Calculated properties

We ran r²SCAN+rVV10 on a surface Ge atom (bonded to H and 2 Ge, and to Ga of the adsorbate; 0.2 Å above the adsorbate-free surface's top heavy atom) beside reacted GaMe3 (split into C2H6Ga (on Ge) and CH3 (on Ge)) on Ge(100)-(2×1), with one H on each dimer atom (coverage 0.78 per nm²) (remark: other products may be lower) and found that its Ge-H bond distance is 1.56 Å, its d(Ge–Ge) is 2.45 Å and its substrate–adsorbate bond distance d(Ge–Ga) is 2.44 Å.